Computed values

formula	symmetry	case	theory	remark	total magnetic moment per atom [μ_B/atom]
AgCrS2	R3m	spins ferromagnetic	HSEsol	-	0.75
Rb2VW5O18	Cmmm, #65	-	r²SCAN	-	0.03
La4FeCuO8	Cmmm, #65	ε_biax = +1.6% in the (010) plane	GGA-PBEsol	-	0.22
PdCo2P2O8	P21/c, #14	-	PBE+U	-	0.61
K3NaCrCl6	R-3m, #166	under 4 GPa pressure	LAK	-	0.36
TiVO4	P21/c, #14	-	WC	-	0.17
VO (vanadium monoxide)	I4/mmm, #139	-	PBE+U	-	0.00
Ta4Mo2RuCo	R-3m	+1% biaxial strain in the (0001) plane	GGA-PBEsol	-	0.14
MnFeNi	I4mm, #107	+1.5% [001] uniaxial strain	GGA-PBE	not the ground state	1.26
MgMn3Se4	P-4m2, #115	-	LDA	-	0.00
MnSe (manganese selenide)	R-3m, #166	under 4 GPa pressure	LAK	-	0.00
CoZnSnO4	Imma	-	PBE+U	-	0.00